[r2SCAN on HSE06 geometries] AlN, Os_Al, charge -1, spin 1, about C3v symmetry, nucleus: N with 3 Al at 1.82 to 1.85 Å and 1 Os at 2.12 Å, 2.12 Å from the atom with the most spin, mean of 3 alike (remark: in a test radical the isotropic part was over 25% off the all-electron value): ¹⁴N isotropic hyperfine coupling constant = 4.45 MHz, ¹⁴N anisotropic hyperfine constant b (A∥ = a + 2b) = -1.54 MHz
[r2SCAN on HSE06 geometries] h-BN, (B_N–B_N) defect complex, at the measured lattice, charge +1, spin 1/2, about Cs symmetry, nucleus: N with 3 B at 1.33 to 1.44 Å, 2.73 Å from the atom with the most spin (remark: in a test radical the isotropic part was over 25% off the all-electron value): ¹⁴N isotropic hyperfine coupling constant = 5.44 MHz, ¹⁴N anisotropic hyperfine constant b (A∥ = a + 2b) = 5.11 MHz
[DD-PBE0 on HSE06 geometries] GaN, (Zn_Ga–F_i) defect complex, charge -1, spin 1/2, about Cs symmetry, nucleus: N with 4 Ga at 1.94 to 1.96 Å, 2.76 Å from the atom with the most spin: ¹⁴N isotropic hyperfine coupling constant = 12.9 MHz, ¹⁴N anisotropic hyperfine constant b (A∥ = a + 2b) = 4.13 MHz, e²Qq/h (¹⁴N) = 0.20 MHz, local spin population from Voronoi analysis = 0.075 electrons